Computed values

PW91 gives a two-dimensional crystal of tungsten sulfide (WS₂) (180°-twisted bilayer, S-on-W stacking) an ionization energy of 5.3 eV.
LDA gives a two-dimensional crystal of molybdenum sulfide (MoS₂) (two stacked monolayers, same orientation, sulfur over hollow sites) (remark: doubtful) an ionization energy of 5.4 eV.
HSEsol gives a two-dimensional crystal of ScInSTe₂ (180°-twisted bilayer, S-on-In stacking) (remark: doubtful) an ionization energy of 5.0 eV.
PBE+D3(BJ) predicts that a sheet of MoSSe (two layers, turned 180°, S over a hollow) (remark: doubtful) has an ionization energy of 4.5 eV.
vdW-DF-cx predicts that a sheet of MoTe2 has an ionization energy of 5.0 eV.
LDA gives a sheet of Bi2SeTe2 (two layers, turned 180°, Te over Se) (remark: doubtful) an ionization energy of 5.8 eV.
PBE+D3(BJ) predicts that a two-dimensional crystal of hafnium selenide (HfSe₂) has an ionization energy of 5.5 eV.
HSE06 predicts that a sheet of VPO3 (remark: doubtful: a missing or small moment may come from starting with too little spin, or none) has an ionization energy of 5.7 eV.